Calculated properties

r²SCAN+rVV10 predicts that the reaction Te (adatom) + As (top layer) → Te (top layer) + As (adatom) (incorporation of an adatom) on clean Si(001)-2×1, with its top layer of As (2.36 nm² cell) has a mean bond length ⟨d(Te–host)⟩ in the adatom configuration of 2.59 Å and a bond length averaged over the top-layer Te atom's bonds to the host lattice of 2.61 Å.

r²SCAN+rVV10 gives a neutral Te atom on Si's site in clean Si(001)-2×1, strained by −1.5% in its plane (2.29 nm² cell) (remark: includes a rearrangement of the surface) a bond-averaged d(Te–host) for Te in the surface atomic layer of 2.65 Å, an average Te bond length to host neighbours, layer 3 (under a dimer row) of 2.59 Å and an average Te–host bond length, fourth atomic layer, beneath a dimer row of 2.78 Å.